* (001)-oriented ferroelectric KNbO3 film (P4mm) sandwiched between short-circuited TiC(001) electrodes, 16 cation planes thick, ending in NbO2 below and KO above, rock-salt TiC strained to fit the film, abrupt single-domain model, polarized away from the top interface: r2SCAN+rVV10 (remark: not checked against measurements; the electrode is strained by up to 8.1%; sensitive to the k-mesh; carriers spilled into the film in r2SCAN+rVV10, so barriers and fields reflect a pinned band edge, not the interface) mid-film electric displacement 15.6 μC cm⁻²
* C adlayer on the Si-terminated NbSi2(10-12) surface, 1.53 nm² cell: rev-vdW-DF2 (remark: the surface itself rearranges) WF at 2.0 per nm² 4.81 eV, Bader net charge per adsorbed species (mean) at 2.0/nm² -2.06 e, WF at 3.9 per nm² 4.91 eV, Bader net charge per adsorbed species (mean) at 3.9/nm² -1.98 e, WF at 10.4 per nm² 4.68 eV, Bader net charge per adsorbed species (mean) at 10.4/nm² -2.13 e
* dimerized Si(100)-(2×1) slab with one Si–NH2 and one Si–H bond per dimer (all Si–NH2 on the same side of the row), band of the rock of NH2 bonded to Si (3 modes per cell) at the reacting site before the step N-H* + SiMe3(NMe2) → N-SiMe3* + HNMe2, 1.2 nm² cell: DFT (PBEsol) (remark: not checked against measurements; rough, from few k-points) infrared intensity per cell, sum of the two in-plane polarizations 280 km/mol
* α-alumina [R-3c, No. 167], H interstitial neighboring a C substitutional on Al, charge +2, atom: C with 3 O at 1.29 Å, part of the defect: r2SCAN ΔSCF (remark: such values missed their lab check) initial-state term of ΔEB(C 1s) (reference: C on the Al site, defect charge +1) 0.22 eV
* HF surface species on an Al3Ti(110) slab with aluminum termination: RPBE//rev-vdW-DF2 (remark: the same calculation in rev-vdW-DF2 missed its lab check on binding energies) adsorption Gibbs free energy ΔG_ads(T, p) at T = 200 °C and p = 10 Pa, harmonic approximation 0.74 eV, adsorption Gibbs free energy ΔG_ads(T, p) at T = 300 °C and p = 10 Pa, harmonic approximation 0.92 eV, adsorption Gibbs free energy ΔG_ads(T, p) at T = 400 °C and p = 10 Pa, harmonic approximation 1.09 eV
* the reaction CH3OH* → CH2OH* + H* on Mo(110) precovered with 1.7 PhEt per nm², 1.75 nm² cell, PhEt: ethylbenzene: harmonic transition-state theory on r2SCAN+rVV10//rev-vdW-DF2 (remark: the same calculation in rev-vdW-DF2 missed its lab check on clean surfaces' barriers; the search may have missed a lower arrangement of the layer; any barrier to entering the layer is left out) decadic logarithm of the reactive sticking coefficient at 300 °C in the absence of blocking by the layer -2.5
* H interstitial in amorphous In-Ga-Zn-O (In:Ga:Zn = 1:4:1), 174-atom sample no. 7, Fermi level at the conduction band minimum, against ½H2: HSE06 (relaxed in HSE06) (remark: a learned potential made the glass; not checked against measurements) formation energy of the energetically most favourable site, charge +1 -0.65 eV, most-stable-site formation energy (charge -1, only hydridic H counted at -1) 0.06 eV
* amorphous HfO2 with 6.7 OH per nm², reaction O-H* + TiCl4 → O-TiCl3* + HCl, 1.19 nm² cell: ωB97M-V//r2SCAN+rVV10 (remark: not checked against measurements; one patch of a glass that a learned potential made) ΔE_rxn (separated reactants → adsorbed products) -1.89 eV, ΔE_rxn (separated reactants → separated products) -1.66 eV, reaction energy for desorption of the gaseous product 0.24 eV